ordered Hg0.5Zn0.5S0.5Se0.5 [P3m1, No. 156], (11-20) face, 4.0 Å film
functional: HSE06
calculated Eg (direct): 2.935 eV

ordered In0.6Al0.2Ga0.2P [Cm, No. 8], (0 1 0) face, 8.1 Å film
functional: HSE06@PBE
calculated Eg (direct): 1.948 eV

ordered In0.5Al0.5Sb [R3m, No. 160], (11-20) face, 4.5 Å film
functional: HSE06@PBE
calculated Eg (direct): 1.901 eV

ordered Hg0.5Cd0.5Se, (11-20)-oriented slab, about 9 Å thick
functional: HSE03
calculated Eg (direct): 1.647 eV

CuPt-ordered Ga0.5Al0.5As, (11-20) face, 8.0 Å film
functional: HSE06@PBE
calculated Eg (direct): 2.133 eV

TiSiO4 [P2_1, No. 4]
functional: HSE06
calculated Eg (direct): 5.888 eV

Zn6SSe5 [Cm, No. 8], (0 1 0) face, 6.0 Å film
functional: PBE
calculated Eg (direct): 2.022 eV

ordered In0.5Ga0.5Se [Pmn2_1, No. 31], two-dimensional structure, 2 layers
functional: HSE06@PBE
calculated Eg (direct): 1.879 eV

TiO2(B) [C2/m, No. 12], (0 0 1) face, 18.8 Å film
functional: LDA
calculated Eg (direct): 2.690 eV
experimental value: bulk TiO2 (anatase, I41/amd): smallest direct gap 3.5 eV

fluorite-type BaCl2
functional: PBE
calculated Eg (direct): 5.587 eV

InGaAlAs3 [Imm2], (100) surface, 8.3 Å film
functional: PBE
calculated Eg (direct): 1.056 eV

InAl2P3 [Cmc2_1, No. 36]
functional: PBE
calculated Eg (direct): 1.866 eV